Computed values

According to rev-vdW-DF2//r2SCAN+rVV10, the reaction Hf* + 4 F* + HBr(g) → Hf vacancy + HfF3Br(g) + HF(g) at a top Hf atom (originally bonded to already come out onto the surface, 6.3 Å from its site, and has 6 F) on fluorinated monoclinic HfO2(-111), with 18.3 F per nm² (in a rebuilt form of the surface, 1.31 nm² cell) (remark: r2SCAN+rVV10 missed its lab check on which materials etch; the surface has many rebuilt forms, and lower ones may exist; the surface is metastable, as it has a lower form) has an overall ΔE per removed atom of 2.46 eV.

At the RPBE level, pseudomorphic Ti on Pd(110) (remark: the same calculation in r2SCAN+rVV10 missed its lab check on wetting; the program warned about an electronic state; the slab's magnetism may be an artefact; a stack has a lower form in a 2×2 cell) shows a per-atom energy of added monolayer 2 with the unstrained bulk metal as zero of 0.40 eV and a per-atom energy of added monolayer 3 with the unstrained bulk metal as zero of -0.21 eV.

At the HSE06//r2SCAN+rVV10 level, initially bare InP(110), after adsorbing 4.1 HF per nm² (1.47 nm² cell) (remark: a rebuilt layer, which a real surface needn't reach; r2SCAN+rVV10 missed its lab check on level shifts) shows a vacuum level offset between the modified and unmodified surfaces (modified minus unmodified), referenced to the bulk-like region of the slab of 0.18 eV.

At the binary-encounter-Bethe (BEB) theory on Hartree-Fock orbitals with an ωB97M-V threshold level, gaseous ZrCp(NH2)2 (name: diamido(cyclopentadienyl)zirconium) (remark: not checked against measurements; Hartree-Fock's electronic state may differ from DFT's) shows an electron-impact TICS at 8 eV of 0.618 Å², an electron-impact TICS at 10 eV of 1.34 Å², an electron-impact TICS at 12 eV of 2.81 Å², an electron-impact TICS at 15 eV of 4.98 Å², an electron-impact TICS at 20 eV of 9.24 Å² and an electron-impact TICS at 30 eV of 15.3 Å².

According to r2SCAN-D4//ωB97X-D3(BJ), the gas-phase reaction Al(CH3CH(CH3)O)(CH3)2 + Si(OCH3)(OSiH3)3 → Al(CH3O)(CH3)2 + Si(OSiH3)3(OCH(CH3)2) (second reactant: a molecular model of a methoxy group; surface modeled: silica) (remark: not checked against measurements; the pair has a much lower bound form, so the molecule may stay on the site instead) has a ΔH_rxn at 298 K of -2.2 kJ/mol.

According to scalar-relativistic PBE0, an isolated system of one neutral cadmium atom and one neutral tungsten atom (zero of energy at infinitely separated atoms, lowest electronic state obtained) (remark: not checked against measurements) has a two-body interaction energy at 0.9 Å separation of 423.1 eV and a two-body interaction energy at 1 Å separation of 262.8 eV.

According to HSE06-D3(BJ)//r2SCAN+rVV10 with a CCSD(T) cluster correction, the etch step (*N)SiF3 + HF(g) + H2O(g) → *NH + H2O(g) + SiF4(g) (HF breaking the last Si-N back bond, with H2O as the proton's relay; once the site has reacted with 2 HF; the site also has a dative bond to *NH2) on amorphous Si3N4 with 4.3 NH2 and 4.3 NH per nm² (at the Si that starts bonded to F at 1.61, F at 1.61, F at 1.63, N at 1.72 and N at 2.15 Å, whose 1.72 Å bond breaks, 1.16 nm² cell) (remark: r2SCAN+rVV10 missed its lab check on barriers; a higher saddle may lie on the way; its edge-sharing tetrahedra may be unusually reactive; one patch of a glass that a learned potential made; one site of one small amorphous model; the surface is metastable, as it has a lower form) has a reaction barrier measured from the adsorbed initial state of 1.52 eV, a transition-state energy minus the sum of the isolated reactant energies of 0.55 eV, a reverse activation barrier with respect to the adsorbed final state of 2.27 eV and an overall reaction barrier, taken as the greatest climb from any state to a later one on the energy profile including desorption of 1.52 eV.

According to LDA on r2SCAN+rVV10 geometries, tetragonal-phase (P4mm) PbTiO3(001) with RuO2-terminated SrRuO3(001) top and bottom contacts shorted together (17 cation planes thick, ending in PbO, cubic perovskite SrRuO3 strained to fit the film, abrupt single-domain model, with Sr in place of all the outermost cations at its top interface, polarized toward the top interface) (remark: not checked against measurements; carriers spilled into the film in r2SCAN+rVV10, so barriers and fields reflect a pinned band edge, not the interface; a band edge is near the Fermi level in r2SCAN+rVV10, so carriers may spill into the film in the reference capacitor) has a change in the top electron barrier on going from the stoichiometric to the off-stoichiometric interface of -0.15 eV.

At the r2SCAN+rVV10 level, MoOF4 adsorbed on a full inhibitor layer of aniline (bound by aniline → C6H6N* + ½ H2; 2.6 per nm²), less one molecule per cell, on clean Mo(110) (lateral cell area: 1.54 nm²) (remark: not checked against measurements) shows an adsorption energy for molecular (undissociated) adsorption, negative if favorable of -4.89 eV.

At the r2SCAN+rVV10 level, oxygen-doped wurtzite Al0.75Sc0.25N (6.25% of the anion sites) with 2.08% compensating cation vacancies (single-domain (0001) epitaxial film, -3% biaxial strain, alloy modeled by one Al35Sc12N45O3 SQS) (remark: not checked against measurements) shows a C11 of 348 GPa, a C12 of 174 GPa, a C13 of 128 GPa, a C33 of 326 GPa and a C44 of 80 GPa.

According to rev-vdW-DF2, CHC adsorbed on Ni/Si-terminated NiSi(010) (axes b < a < c) (remark: this method missed its lab check) has a ΔE_form (ref. CH4(g) and H2(g)) of 2.82 eV.

At the r2SCAN meta-GGA level, CaF2 (space group No. 225) (CaF2 prototype, tensile axis ∥ [111], all other σ_ij = 0) (remark: past the first instability in r2SCAN) shows a volumetric strain at a tensile strain of 12.5% of 5.0 %, a volumetric strain at a tensile strain of 15% of 6.2 %, a volumetric strain at a tensile strain of 17.5% of 7.5 % and a volumetric strain at a tensile strain of 20% of 8.9 %.